DFT results

With PBE+D3(BJ), we obtain for a sheet of SbScSe2Te in R3m (2 layers) a calculated band gap of 0.00 eV.